Within PET-OMat-S (machine-learned potential), the Cr$_{Mn}$ defect in Fe$_{4}$Mn in R$\bar{3}$m, No. 166 (1 out of 7) is found to have a substitution energy of -0.14 eV.